Calculated properties

## molecular H2 at an interstitial site in a-InGaZnO4 with a reduced density of 5.24 g/cm³
r2SCAN results
remark: a learned potential made the glass; not checked against measurements
standard deviation over sites beside voids of the lowest single-hop barrier (charge 0, from H2 to one H on metal and a hydroxyl): 0.22 eV
standard deviation over sites beside voids of the lowest single-hop barrier (charge 0, H2 moves to another place): 0.56 eV

## an interstitial H2 molecule in amorphous Ga-Zn oxide (Ga:Zn = 2:1)
r2SCAN results
remark: a learned potential made the glass; not checked against measurements
standard deviation over sites beside voids of the lowest single-hop barrier (charge 0, H2 moves to another place): 0.45 eV
standard deviation over sites beside voids of the lowest single-hop barrier (charge 0, from H2 to one H on metal and a hydroxyl): 0.20 eV

## interstitial H2 in amorphous Ga-Zn-O (Ga:Zn = 5:1)
HISS results
remark: a learned potential made the glass; not checked against measurements
standard deviation over sites beside voids of the lowest single-hop barrier (charge 0, from H2 to one H on metal and a hydroxyl): 0.28 eV
standard deviation over sites beside voids of the lowest single-hop barrier (charge 0, H2 moves to another place): 0.46 eV

## molecular H2 trapped interstitially in an amorphous In/Ga/Zn oxide, In:Ga:Zn = 1:3:6
HSE06 results
remark: a learned potential made the glass; not checked against measurements
standard deviation over sites beside voids of the lowest single-hop barrier (charge 0, from H2 to one H on metal and a hydroxyl): 0.29 eV
standard deviation over sites beside voids of the lowest single-hop barrier (charge 0, H2 moves to another place): 0.37 eV

## molecular H2 trapped interstitially in an amorphous In/Ga/Zn oxide, In:Ga:Zn = 4:2:3
HSE06 results
remark: a learned potential made the glass; not checked against measurements
standard deviation over sites beside voids of the lowest single-hop barrier (charge 0, from H2 to one H on metal and a hydroxyl): 0.09 eV
standard deviation over sites beside voids of the lowest single-hop barrier (charge 0, H2 moves to another place): 0.71 eV

## interstitially incorporated H2 molecule in amorphous-phase In2O3
HSE06 (relaxed in HSE06) results
remark: a learned potential made the glass; not checked against measurements
standard deviation over sites beside voids of the lowest single-hop barrier (charge 0, H2 moves to another place): 0.37 eV
standard deviation over sites beside voids of the lowest single-hop barrier (charge 0, from H2 to one H on metal and a hydroxyl): 0.03 eV

## interstitial H2 in amorphous Ga-Zn-O (Ga:Zn = 1:1)
HISS results
remark: a learned potential made the glass; not checked against measurements
standard deviation over sites beside voids of the lowest single-hop barrier (charge 0, from H2 to one H on metal and a hydroxyl): 0.43 eV
standard deviation over sites beside voids of the lowest single-hop barrier (charge 0, H2 moves to another place): 0.47 eV

## molecular H2 trapped interstitially in an amorphous In/Ga/Zn oxide, In:Ga:Zn = 1:3:2
HSE06 results
remark: a learned potential made the glass; not checked against measurements
standard deviation over sites beside voids of the lowest single-hop barrier (charge 0, from H2 to one H on metal and a hydroxyl): 0.16 eV
standard deviation over sites beside voids of the lowest single-hop barrier (charge 0, H2 moves to another place): 0.29 eV

## interstitial H2 in amorphous In-Zn-O (In:Zn = 1:3)
HISS results
remark: a learned potential made the glass; not checked against measurements
standard deviation over sites beside voids of the lowest single-hop barrier (charge 0, from H2 to one H on metal and a hydroxyl): 0.15 eV
standard deviation over sites beside voids of the lowest single-hop barrier (charge 0, H2 moves to another place): 0.61 eV

## molecular H2 trapped interstitially in an amorphous In/Ga/Zn oxide, In:Ga:Zn = 2:1:3
r2SCAN results
remark: a learned potential made the glass; not checked against measurements
standard deviation over sites beside voids of the lowest single-hop barrier (charge 0, from H2 to one H on metal and a hydroxyl): 0.20 eV
standard deviation over sites beside voids of the lowest single-hop barrier (charge 0, H2 moves to another place): 0.36 eV

## an interstitial H2 molecule in amorphous In-Ga-Zn oxide (In:Ga:Zn = 10:1:1)
DD-PBE0 results
remark: a learned potential made the glass; not checked against measurements
standard deviation over sites beside voids of the lowest single-hop barrier (charge 0, from H2 to one H on metal and a hydroxyl): 0.18 eV
standard deviation over sites beside voids of the lowest single-hop barrier (charge 0, H2 moves to another place): 0.23 eV

## interstitial H2 in amorphous In-Zn-O (In:Zn = 2:1)
HSE06 (relaxed in HSE06) results
remark: a learned potential made the glass; not checked against measurements; only 4 of 8 sites gave a value
standard deviation over sites beside voids of the lowest single-hop barrier (charge 0, from one H on metal and a hydroxyl to H2): 0.32 eV
standard deviation over sites beside voids of the lowest single-hop barrier (charge 0, from H2 to one H on metal and a hydroxyl): 0.11 eV
standard deviation over sites beside voids of the lowest single-hop barrier (charge 0, H2 moves to another place): 0.31 eV

## molecular H2 trapped interstitially in an amorphous In/Ga/Zn oxide, In:Ga:Zn = 3:1:1
HISS results
remark: a learned potential made the glass; not checked against measurements
standard deviation over sites beside voids of the lowest single-hop barrier (charge 0, from H2 to one H on metal and a hydroxyl): 0.25 eV
standard deviation over sites beside voids of the lowest single-hop barrier (charge 0, H2 moves to another place): 0.53 eV

## an interstitial H2 molecule in amorphous In-Ga-Zn oxide (In:Ga:Zn = 1:2:1)
HISS results
remark: a learned potential made the glass; not checked against measurements
standard deviation over sites beside voids of the lowest single-hop barrier (charge 0, from H2 to one H on metal and a hydroxyl): 0.27 eV
standard deviation over sites beside voids of the lowest single-hop barrier (charge 0, H2 moves to another place): 0.49 eV